DFT results

Compound, Symmetry, System, Theory, Remark, Result
HgGaCl4, No. 2, +2.4% strain applied along the [100] axis, GW (G0W0@r2SCAN), -, calculated energy gap 5.24 eV
CoPS, No. 31, -, mBEEF, doubtful: it includes the strain energy of another functional's geometry, total energy with respect to the Pca21 structure -3.74 meV per atom